Calculated properties

r2SCAN+rVV10 run on Rb2PdSe2 in Immm finished: shear modulus = 15 GPa, elastic modulus = 40 GPa
G0W0 from r2SCAN, before the exciton run on ilmenite-type MgTiO3 finished: calculated G0W0 band gap without excitonic effects = 5.92 eV
r2SCAN+D4 run on TaS3 in C2/m finished: K_0 = 37 GPa
HSE06+MBD-FI (on r2SCAN+D4's structures) run on SbSe in Cmce, scheme: MBD-FI, parts: layers finished: HSE06+MBD-FI exfoliation energy = 26.5 meV/Å^2